Computed values

crystal, symmetry, case, functional, computed bandgap energy [eV]
hexagonal Pt2Si (10-10) surface, -, 16.9 Å film, vdW-DF2, 0.00
Ga2CS, R3m, "(11-20) surface, 5.3 Å film", GGA-PBE, 0.49